## Ba1 Bi1 Li1 (#129)
PET-OMAD-S (machine-learned potential) results
heat of formation: -0.9 eV atom⁻¹